crystal, method, minimum adsorbate–surface C–Ru distance [Å], minimum adsorbate–surface H–Ru distance [Å], "r_max(C–C), adsorbate-internal bonds [Å]", length of the C–H bond in the adsorbed state [Å]
CH3CH(CH3)C(CH3)CH3 adsorbate on Ru(10-15), rev-vdW-DF2, 2.15, 1.80, 1.53, 1.24